Computed values

With DFT (PBEsol), we obtain for Ba2Ag2SO3 (Fmmm) (remark: doubtful: the cell and its end members may not have kept one structure) an energy of mixing from BaAgO2 and BaAgS2 in the P4/mmm structure of 124.6 meV/atom.

Calculations on BaAgSO (Pmmm) with hybrid DFT (HSE06) (remark: doubtful: the cell and its end members may not have kept one structure) yield an energy of mixing from BaAgO2 and BaAgS2 in the P4/mmm structure of 190.5 meV/atom.